Calculated properties

According to ωB97X-D3(BJ), the transition state of the gas-phase protolysis Ti(N(CH3)2)3Cp + N2H4 → Ti(N(CH3)2)3(NH2NH) + CpH (singlet PES) has a r(Ti–C) for the bond being broken of 3.70 Å, a Mayer bond order (MBO) of the Ti–C bond being broken of 0.10, a r(H–N) for the bond being broken of 1.31 Å, a Mayer bond order (MBO) of the H–N bond being broken of 0.36, a r(Ti–N) for the bond being formed of 2.06 Å and a Mayer bond order of the forming Ti-N bond of 1.05. According to r²SCAN, antipolar orthorhombic (Pbca) HfO$_2$ doped with 12.5 cat.% Gd, charge-compensated by oxygen vacancies on 3.12% of the O sites (in-plane lattice fixed to the polar phase's (001) plane at 0% biaxial strain, most stable orientation of this phase, one Hf$_{28}$Gd$_4$O$_{62}$ special quasirandom structure) (remark: not checked against measurements) has a total energy relative to the ferroelectric orthorhombic (Pca2_1) film of -1.4 meV per formula unit. At the DD-RSH-CAM level, Ag on Al's site in GaAl3P4 [P-43m] (an ordered alloy) shows a d$_{NN}$(Ag–P) at q = +1 of 2.51 Å, a displacement of Ag from the lattice site in charge state +1 of 0.01 Å, a d$_{NN}$(Ag–P) at q = 0 of 2.46 Å, a displacement of Ag from the lattice site in charge state 0 of 0.06 Å, a d$_{NN}$(Ag–P) at q = -1 of 2.47 Å and a displacement of Ag from the lattice site in charge state -1 of 0.02 Å. At the ωB97M-V//ωB97X-D3(BJ) level, the gas-phase protolysis WH2Cp2 + PH3 → WH2(PH2)Cp + CpH (remark: this method missed its lab check on activation energies) shows a singlet TS enthalpy at 298 K with respect to the isolated reactants (step 1 of 2) of 182.0 kJ/mol.